a calculation of masses (PBEsol's bands fitted to HSE06's, without spin-orbit coupling) predicts that SrMg2Sb2 [P-3m1] has an assured electron DOS mass mde calculated with the HSE06 hybrid functional of 1.06 m₀ and a limited electron m*_DOS (HSE06) of 1.06 m₀.